Simulation summary

1. Ba2PdHg (space group Fm-3m): PBEsol with the coupling to phonons Sommerfeld constant γ 12.97 mJ/(mol K²)